Calculated properties

r2SCAN gives monoclinic Al₃InLa₄Se₈ (Cm, no. 8) a hole eff. mass (directional harmonic avg.) of 0.378 m_0 and a mixing enthalpy with respect to Pmc21 LaInSe₂ and Pmc21 LaAlSe₂ of 2.783 meV per atom.

OFR2 gives Sb substituting for Te (next to 3 Hg and 1 Zn) in Hg2Zn2S3Te (Pm) (1 in 4) (remark: doubtful: it includes the strain energy of another functional's geometry) a ΔE_sub of 0.79 eV.

PBEsol predicts that tetragonal Co₂CuNi (I4̄m2, no. 119) has a frequency of the lowest Γ-point optical mode (negative values denote imaginary frequencies) of 191.7 1/cm.

HSE06+D3 gives a 2D sheet of monoclinic Sb₅ScSe₆Te₃ (Cm, no. 8) (1 layer) (remark: doubtful) an E_vac − E_VBM of 5.01 eV.

r²SCAN+rVV10 predicts that the (001) surface of orthorhombic In₂ScZn (Cmcm, no. 63) (5.0 Å film) has a surface energy per unit area of 0.92 J/m^2.

HSE06 predicts that the (112̄0) surface of hexagonal BaIr (P6₃/mmc, no. 194) (7.9 Å film) (remark: doubtful: it includes the strain energy of another functional's geometry) has a surface energy per unit area of 0.81 J/m^2.

PBEsol predicts that a neutral missing lanthanum atom (VLa) in tetragonal CaLaRh₂ (P4/mmm, no. 123) (32-atom cell) has a D(E) averaged from about 0.4 eV below to about 0.4 eV above EF of 0.518 states/eV per atom.

PBEsol predicts that monoclinic GePd₃Si₂Ti₂Zr (Cm, no. 8) (remark: doubtful) has an electron band mass of 0.97 m_0.

PBEsol gives a neutral B-on-Ni antisite in Cr2NiB2 (P4/mbm) (40-atom cell) a D(E) averaged from about 0.4 eV below to about 0.4 eV above EF of 0.718 states/eV per atom.

PBEsol+D3(BJ) predicts that a 2D sheet of Br₂Cd has an E_vac − E_VBM of 6.97 eV.

r2SCAN predicts that Hf substituting for Zr in Sc2ZrAl6 (P6/mmm) (1 in 6) has a D(E) averaged from about 0.4 eV below to about 0.4 eV above EF of 0.344 states/eV per atom.

r2SCAN gives a neutral missing sulfur atom (VS) in orthorhombic Au₂Cs₂S₄Sn (Fddd, no. 70) (36-atom cell, from the pure elements) a formation energy E_f of 1.62 eV.

PBEsol gives neutral antisite yttrium on the scandium sublattice (YSc) (site 3 of 5) in monoclinic InN₇Sc₅Y (Cm, no. 8) (28-atom cell, from the pure elements) a formation energy E_f of 0.69 eV.

LDA gives Al substituting for Sn in HfPd9Sn2 (P4/mmm) (1 in 4) a D(E) averaged from about 0.4 eV below to about 0.4 eV above EF of 0.386 states/eV per atom.

MACE-MPA-0 (machine-learned potential) predicts that the (001) surface of orthorhombic Cu₂In (Cmcm, no. 63) (8.5 Å film) has a surface energy per unit area of 0.78 J/m^2.

PBEsol predicts that the (001) surface of VMo2 (Cmcm) (13.0 Å film) has a surface energy per unit area of 3.10 J/m^2.

LC-ωPBE predicts that orthorhombic As₃Cd₂Fr₄SbZn₂ (Imm2, no. 44) has a mixing enthalpy with respect to P6̄m2 Fr₂ZnCdAs₂ and P6̄m2 Fr₂ZnCdSb₂ of 31.93 meV per atom.

PBEsol predicts that a neutral missing calcium atom (VCa) (next to 3 Au, 1 Ca and 12 Pd) in monoclinic AuCa₃Pd₈ (Cm, no. 8) (36-atom cell) has a D(E) averaged from about 0.4 eV below to about 0.4 eV above EF of 0.577 states/eV per atom.

r2SCAN predicts that the (100) surface of orthorhombic MgNb₂S₄ (Pnnm, no. 58) (5.7 Å film) has a surface energy per unit area of 1.21 J/m^2.

r2SCAN gives neutral antisite titanium on the tin sublattice (TiSn) in trigonal S₄SnTi (P3̄m1, no. 164) (36-atom cell, from the pure elements) (remark: doubtful: it includes the strain energy of another functional's geometry) a formation energy E_f of -2.61 eV.

PBEsol predicts that P substituting for O (site 2 of 4) in CaTiGe2O7 (C2) (1 in 21) has a calculated energy of the lowest unoccupied state relative to the highest occupied state of 0.502 eV.

r2SCAN gives TiCrIrZn (F-43m) a net magnetization of 0.75 Bohr magnetons per atom.

HISS+SOC gives the (112̄0) surface of trigonal InSbSn (P3m1, no. 156) (6.4 Å film) (remark: doubtful) a work function φ of 4.05 eV.

r2SCAN predicts that the (100) surface of orthorhombic O₄SbTl (Cmmm, no. 65) (10.3 Å film) (remark: doubtful) has a calculated Eg of 0.00 eV.